First-principles data

monoclinic hafnia [P21/c], Nb replacing Hf complexed with Ca replacing Hf (Nb_Hf–Ca_Hf), charge -2, spin 1/2, about C1 symmetry, nucleus: O with 3 Hf at 2.08 to 2.28 Å and 1 Nb at 2.27 Å, 2.27 Å from the atom with the most spin
functional: r2SCAN on HSE06 geometries
net spin within the atom's Voronoi cell: 0.031 electrons